{"compound": "Mg(BF4)2", "space_group": "P4/nnc", "method": "GW (G0W0 from r2SCAN)", "computed VBM–CBM gap [eV]": 13.71}